According to rev-vdW-DF2, CHNHC adsorbed on Co/Si-terminated CoSi2(110) has a nearest surface Co distance from adsorbate C of 1.84 angstrom, a nearest surface Si distance from adsorbate C of 1.88 angstrom, a d_max(C-N) within the adsorbate of 1.46 angstrom, a r(N–H) within the adsorbate of 1.03 angstrom and a r(C–H) within the adsorbate of 1.10 angstrom.